First-principles data

formula; space group; case; theory; surface energy per unit area [J/m²]
CdPbI4; P21/c, monoclinic; (012) facet; r²SCAN+rVV10; 0.18
TaTi2NaN4; P63/mmc, hexagonal; (0001) facet; r2SCAN meta-GGA; 1.15